* isolated system of one neutral fluorine atom and one neutral selenium atom, lowest-lying state found, central collision (b = 0), energy in the centre-of-mass frame: scalar-relativistic r2SCAN (remark: not checked against measurements) internuclear separation at closest approach for E = 1000 eV 0.4245 Å, internuclear separation at closest approach for E = 3000 eV 0.2772 Å
* one tin atom on an unsupported 1T-HfS₂ monolayer with two sulfur vacancies, one on each side, at the closest possible distance: rev-vdW-DF2 on r2SCAN+rVV10 geometries (remark: not checked against measurements; may not be converged; assumes that the spin changes freely; leaving the opening costs more) penetration barrier through the sheet from the landing site 0.87 eV